First-principles data

N_O in m-ZrO2 (3-fold Zr-coordinated O site, mean distance 2.09 Å, total magnetic moment 1 μB for q = 0 and 0 μB for q = -1, metastable configuration for q = -1) was studied in HISS (remark: one charge is never the lowest (negative U); such values missed their lab check), where its ΔE_rel at q = 0, initial geometry q = -1 equals 1.28 eV, its Huang–Rhys factor S for relaxation in charge state 0 from the geometry of charge state -1 equals 28, its energy of the effective phonon mode at charge 0, 1D configuration coordinate for the 0/-1 transition equals 40 meV, its ΔE_rel at q = -1, initial geometry q = 0 equals 1.26 eV, its Huang–Rhys factor S for relaxation in charge state -1 from the geometry of charge state 0 equals 26 and its energy of the effective phonon mode at charge -1, 1D configuration coordinate for the 0/-1 transition equals 42 meV.
Within DD-r2SCAN, As on O's site in bixbyite In2O3 (space group Ia-3) (net spin 1 μB at charge +4 and 0 μB at charge +3) (remark: it has rearranged away from the named sites; one charge is never the lowest (negative U); such values missed their lab check) is found to have a ΔE_rel at q = +4, initial geometry q = +3 of 1.00 eV, a Huang–Rhys factor S for relaxation in charge state +4 from the geometry of charge state +3 of 49, an energy of the effective phonon mode at charge +4, 1D configuration coordinate for the +4/+3 transition of 17 meV, a ΔE_rel at q = +3, initial geometry q = +4 of 1.05 eV, a Huang–Rhys factor S for relaxation in charge state +3 from the geometry of charge state +4 of 46 and an energy of the effective phonon mode at charge +3, 1D configuration coordinate for the +4/+3 transition of 19 meV.
The (H_i + Ti_Si) complex in beta-Si3N4 (net magnetization 1 μB (q = 0), 0 μB (q = -1), metastable geometry for q = 0) was studied in DD-r2SCAN (remark: a lower electronic state was found; such values missed their lab check), where its ΔE_rel at q = 0, initial geometry q = -1 equals 2.04 eV and its ΔE_rel at q = -1, initial geometry q = 0 equals 4.14 eV.
Within HSE06, B on Al's site next to interstitial H in wurtzite AlN (space group P63mc) (net spin 0 μB at charge +1 and 1 μB at charge 0) (remark: one charge is never the lowest (negative U); such values missed their lab check) is found to have a ΔE_rel at q = +1, initial geometry q = 0 of 1.24 eV, a Huang–Rhys factor S for relaxation in charge state +1 from the geometry of charge state 0 of 15, an energy of the effective phonon mode at charge +1, 1D configuration coordinate for the +1/0 transition of 80 meV, a ΔE_rel at q = 0, initial geometry q = +1 of 0.81 eV, a Huang–Rhys factor S for relaxation in charge state 0 from the geometry of charge state +1 of 11 and an energy of the effective phonon mode at charge 0, 1D configuration coordinate for the +1/0 transition of 70 meV.
Within DD-r2SCAN, a vanadium-for-lanthanum substitution in hexagonal La2O3 (space group P-3m1, No. 164) (overall spin moment 0 μB when the defect charge is +2, 1 μB when it is +1) (remark: such values missed their lab check) is found to have a ΔE_rel at q = +2, initial geometry q = +1 of 1.43 eV, a Huang–Rhys factor S for relaxation in charge state +2 from the geometry of charge state +1 of 38, an energy of the effective phonon mode at charge +2, 1D configuration coordinate for the +2/+1 transition of 34 meV, a ΔE_rel at q = +1, initial geometry q = +2 of 1.46 eV, a Huang–Rhys factor S for relaxation in charge state +1 from the geometry of charge state +2 of 39 and an energy of the effective phonon mode at charge +1, 1D configuration coordinate for the +2/+1 transition of 33 meV.
Within HSE06, H_i in rutile TiO2 (space group P4_2/mnm, No. 136) (overall spin moment 0 μB when the defect charge is +1, 1 μB when it is 0) (remark: depends on the cell's size; such values missed their lab check) is found to have a ΔE_rel at q = +1, initial geometry q = 0 of 1.00 eV, a Huang–Rhys factor S for relaxation in charge state +1 from the geometry of charge state 0 of 28, an energy of the effective phonon mode at charge +1, 1D configuration coordinate for the +1/0 transition of 29 meV and an energy of the effective phonon mode at charge 0, 1D configuration coordinate for the +1/0 transition of 27 meV.
The (Si_i + Bi_Si) complex in Si (overall spin moment 1 μB when the defect charge is 0, 0 μB when it is -1) was studied in HISS (remark: it has rearranged away from the named sites; such values missed their lab check), where its ΔE_rel at q = 0, initial geometry q = -1 equals 0.04 eV, its Huang–Rhys factor S for relaxation in charge state 0 from the geometry of charge state -1 equals 1.9, its energy of the effective phonon mode at charge 0, 1D configuration coordinate for the 0/-1 transition equals 20 meV, its ΔE_rel at q = -1, initial geometry q = 0 equals 0.04 eV, its Huang–Rhys factor S for relaxation in charge state -1 from the geometry of charge state 0 equals 1.9 and its energy of the effective phonon mode at charge -1, 1D configuration coordinate for the 0/-1 transition equals 20 meV.
Te_O in alpha-Al2O3 (space group R-3c, No. 167) (overall spin moment 1 μB when the defect charge is +1, 0 μB when it is 0) was studied in HISS (remark: such values missed their lab check), where its ΔE_rel at q = +1, initial geometry q = 0 equals 1.39 eV, its Huang–Rhys factor S for relaxation in charge state +1 from the geometry of charge state 0 equals 33, its energy of the effective phonon mode at charge +1, 1D configuration coordinate for the +1/0 transition equals 35 meV, its ΔE_rel at q = 0, initial geometry q = +1 equals 1.50 eV, its Huang–Rhys factor S for relaxation in charge state 0 from the geometry of charge state +1 equals 37 and its energy of the effective phonon mode at charge 0, 1D configuration coordinate for the +1/0 transition equals 33 meV.
Pt_Si in 3C-SiC (space group F-43m, No. 216) (overall spin moment 1 μB when the defect charge is +1, 2 μB when it is 0) was studied in DD-r2SCAN (remark: the spin is unsure; such values missed their lab check), where its ΔE_rel at q = +1, initial geometry q = 0 equals 0.29 eV, its Huang–Rhys factor S for relaxation in charge state +1 from the geometry of charge state 0 equals 4.4, its energy of the effective phonon mode at charge +1, 1D configuration coordinate for the +1/0 transition equals 56 meV, its ΔE_rel at q = 0, initial geometry q = +1 equals 0.29 eV, its Huang–Rhys factor S for relaxation in charge state 0 from the geometry of charge state +1 equals 4.3 and its energy of the effective phonon mode at charge 0, 1D configuration coordinate for the +1/0 transition equals 60 meV.
Within r2SCAN, the (P_Ge + C_Ge) complex in Ge (overall spin moment 0 μB when the defect charge is +1, 1 μB when it is 0) (remark: a lower electronic state was found; the pair isn't bound at some charges; from an extrapolated curve; such values missed their lab check) is found to have a ΔE_rel at q = 0, initial geometry q = +1 of 0.46 eV.
The (V_Ga + Be_Ga) complex in GaN (net magnetization 3 μB (q = -1), 2 μB (q = -2), metastable geometry for q = -2) was studied in DD-r2SCAN (remark: the spin is unsure; such values missed their lab check), where its ΔE_rel at q = -1, initial geometry q = -2 equals 0.56 eV, its Huang–Rhys factor S for relaxation in charge state -1 from the geometry of charge state -2 equals 13, its energy of the effective phonon mode at charge -1, 1D configuration coordinate for the -1/-2 transition equals 35 meV, its ΔE_rel at q = -2, initial geometry q = -1 equals 0.58 eV, its Huang–Rhys factor S for relaxation in charge state -2 from the geometry of charge state -1 equals 13 and its energy of the effective phonon mode at charge -2, 1D configuration coordinate for the -1/-2 transition equals 37 meV.
Within r2SCAN, the (Sn_Si + S_O) complex in α-quartz SiO2 (overall spin moment 1 μB when the defect charge is +1, 0 μB when it is 0) (remark: from an extrapolated curve; such values missed their lab check) is found to have a ΔE_rel at q = +1, initial geometry q = 0 of 0.88 eV and a Huang–Rhys factor S for relaxation in charge state +1 from the geometry of charge state 0 of 36.
Within HISS, Cu_Zn in zincblende ZnS (space group F-43m, No. 216) (overall spin moment 1 μB when the defect charge is 0, 0 μB when it is -1) (remark: such values missed their lab check) is found to have a ΔE_rel at q = 0, initial geometry q = -1 of 0.28 eV, a Huang–Rhys factor S for relaxation in charge state 0 from the geometry of charge state -1 of 10, an energy of the effective phonon mode at charge 0, 1D configuration coordinate for the 0/-1 transition of 24 meV, a ΔE_rel at q = -1, initial geometry q = 0 of 0.29 eV, a Huang–Rhys factor S for relaxation in charge state -1 from the geometry of charge state 0 of 10 and an energy of the effective phonon mode at charge -1, 1D configuration coordinate for the 0/-1 transition of 25 meV.
The (W_In + Sn_In) complex in InGaZnO4 (space group P2/m, No. 10) (with cation order, pair on In (6×O, ⟨d⟩ = 2.19 Å) and In (6×O, ⟨d⟩ = 2.19 Å), m = 1 μB (q = +3), 2 μB (q = +2), metastable structure for q = +2) was studied in DD-r2SCAN (remark: the pair isn't bound at some charges; such values missed their lab check), where its ΔE_rel at q = +3, initial geometry q = +2 equals 1.10 eV, its Huang–Rhys factor S for relaxation in charge state +3 from the geometry of charge state +2 equals 23, its energy of the effective phonon mode at charge +3, 1D configuration coordinate for the +3/+2 transition equals 43 meV, its ΔE_rel at q = +2, initial geometry q = +3 equals 1.09 eV, its Huang–Rhys factor S for relaxation in charge state +2 from the geometry of charge state +3 equals 24 and its energy of the effective phonon mode at charge +2, 1D configuration coordinate for the +3/+2 transition equals 41 meV.
Within HSE06, V_N in c-BN (overall spin moment 1 μB when the defect charge is 0, 0 μB when it is -1) (remark: such values missed their lab check) is found to have a ΔE_rel at q = 0, initial geometry q = -1 of 1.73 eV, a Huang–Rhys factor S for relaxation in charge state 0 from the geometry of charge state -1 of 23, an energy of the effective phonon mode at charge 0, 1D configuration coordinate for the 0/-1 transition of 72 meV, a ΔE_rel at q = -1, initial geometry q = 0 of 1.32 eV, a Huang–Rhys factor S for relaxation in charge state -1 from the geometry of charge state 0 of 18 and an energy of the effective phonon mode at charge -1, 1D configuration coordinate for the 0/-1 transition of 70 meV.
Within HISS, the (Sn_Hf + C_O) complex in baddeleyite-type HfO2 (4-fold Hf-coordinated O site, mean distance 2.20 Å, total magnetic moment 1 μB for q = -1 and 0 μB for q = -2) (remark: one charge is never the lowest (negative U); such values missed their lab check) is found to have a ΔE_rel at q = -1, initial geometry q = -2 of 1.04 eV, a Huang–Rhys factor S for relaxation in charge state -1 from the geometry of charge state -2 of 27, an energy of the effective phonon mode at charge -1, 1D configuration coordinate for the -1/-2 transition of 32 meV, a ΔE_rel at q = -2, initial geometry q = -1 of 1.06 eV, a Huang–Rhys factor S for relaxation in charge state -2 from the geometry of charge state -1 of 27 and an energy of the effective phonon mode at charge -2, 1D configuration coordinate for the -1/-2 transition of 33 meV.
Within r2SCAN, the (V_Ge + P_Si) complex in zincblende Si0.5Ge0.5 (alloy with ordered site occupancy, spin-only moment 0 μ_B at charge state -1, 1 μ_B at charge state -2) (remark: the same atoms are lower as another defect; one charge would lose its carrier to a band; such values missed their lab check) is found to have a ΔE_rel at q = -1, initial geometry q = -2 of 0.12 eV, a Huang–Rhys factor S for relaxation in charge state -1 from the geometry of charge state -2 of 8.2, an energy of the effective phonon mode at charge -1, 1D configuration coordinate for the -1/-2 transition of 15 meV, a ΔE_rel at q = -2, initial geometry q = -1 of 0.09 eV, a Huang–Rhys factor S for relaxation in charge state -2 from the geometry of charge state -1 of 7.7 and an energy of the effective phonon mode at charge -2, 1D configuration coordinate for the -1/-2 transition of 12 meV.
Zn_Ga in β-Ga2O3 (space group C2/m, No. 12) (4-fold O-coordinated Ga site, mean distance 1.84 Å, total magnetic moment 1 μB for q = 0 and 0 μB for q = -1, metastable configuration for q = -1) was studied in HSE06 (remark: such values missed their lab check), where its ΔE_rel at q = 0, initial geometry q = -1 equals 0.88 eV, its Huang–Rhys factor S for relaxation in charge state 0 from the geometry of charge state -1 equals 23, its energy of the effective phonon mode at charge 0, 1D configuration coordinate for the 0/-1 transition equals 30 meV, its ΔE_rel at q = -1, initial geometry q = 0 equals 1.30 eV, its Huang–Rhys factor S for relaxation in charge state -1 from the geometry of charge state 0 equals 31 and its energy of the effective phonon mode at charge -1, 1D configuration coordinate for the 0/-1 transition equals 36 meV.
The (V_As + B_Ga) complex in GaAs (overall spin moment 0 μB when the defect charge is +3, 1 μB when it is +2) was studied in r2SCAN (remark: one charge is never the lowest (negative U); such values missed their lab check), where its ΔE_rel at q = +3, initial geometry q = +2 equals 0.43 eV, its Huang–Rhys factor S for relaxation in charge state +3 from the geometry of charge state +2 equals 35, its energy of the effective phonon mode at charge +3, 1D configuration coordinate for the +3/+2 transition equals 12 meV, its ΔE_rel at q = +2, initial geometry q = +3 equals 0.20 eV, its Huang–Rhys factor S for relaxation in charge state +2 from the geometry of charge state +3 equals 19 and its energy of the effective phonon mode at charge +2, 1D configuration coordinate for the +3/+2 transition equals 10 meV.
Ti_Hf in hafnon (HfSiO4) (overall spin moment 1 μB when the defect charge is -1, 2 μB when it is -2) was studied in DD-r2SCAN (remark: such values missed their lab check), where its ΔE_rel at q = -1, initial geometry q = -2 equals 1.22 eV, its Huang–Rhys factor S for relaxation in charge state -1 from the geometry of charge state -2 equals 24, its energy of the effective phonon mode at charge -1, 1D configuration coordinate for the -1/-2 transition equals 44 meV, its ΔE_rel at q = -2, initial geometry q = -1 equals 1.24 eV, its Huang–Rhys factor S for relaxation in charge state -2 from the geometry of charge state -1 equals 27 and its energy of the effective phonon mode at charge -2, 1D configuration coordinate for the -1/-2 transition equals 40 meV.
Within DD-r2SCAN, Ti_Mg in MgO (overall spin moment 1 μB when the defect charge is +1, 2 μB when it is 0) (remark: such values missed their lab check) is found to have a ΔE_rel at q = +1, initial geometry q = 0 of 1.39 eV, a Huang–Rhys factor S for relaxation in charge state +1 from the geometry of charge state 0 of 17, an energy of the effective phonon mode at charge +1, 1D configuration coordinate for the +1/0 transition of 79 meV, a ΔE_rel at q = 0, initial geometry q = +1 of 1.39 eV, a Huang–Rhys factor S for relaxation in charge state 0 from the geometry of charge state +1 of 17 and an energy of the effective phonon mode at charge 0, 1D configuration coordinate for the +1/0 transition of 77 meV.
Within DD-r2SCAN, Os_Ti in antiferrodistortive SrTiO3 (overall spin moment 1 μB when the defect charge is +3, 2 μB when it is +2) (remark: depends on the cell's size; may include a distortion of the host itself; such values missed their lab check) is found to have a ΔE_rel at q = +3, initial geometry q = +2 of 0.82 eV, a Huang–Rhys factor S for relaxation in charge state +3 from the geometry of charge state +2 of 15, an energy of the effective phonon mode at charge +3, 1D configuration coordinate for the +3/+2 transition of 45 meV, a ΔE_rel at q = +2, initial geometry q = +3 of 0.85 eV, a Huang–Rhys factor S for relaxation in charge state +2 from the geometry of charge state +3 of 15 and an energy of the effective phonon mode at charge +2, 1D configuration coordinate for the +3/+2 transition of 46 meV.
La_Zr in ordered Hf0.5Zr0.5O2 (space group Pc, No. 7) (overall spin moment 3 μB when the defect charge is +2, 2 μB when it is +1) was studied in DD-r2SCAN (remark: the same atoms are lower as another defect; the spin is unsure; from an extrapolated curve; such values missed their lab check), where its ΔE_rel at q = +2, initial geometry q = +1 equals 1.19 eV and its Huang–Rhys factor S for relaxation in charge state +2 from the geometry of charge state +1 equals 38.
Within HISS, N on O's site in rutile GeO2 (space group P42/mnm) (net spin 0 μB at charge +3 and 1 μB at charge +2) (remark: it has rearranged away from the named sites; one charge is never the lowest (negative U); the same atoms are lower as another defect; a lower electronic state was found; from an extrapolated curve; such values missed their lab check) is found to have a ΔE_rel at q = +2, initial geometry q = +3 of 5.65 eV.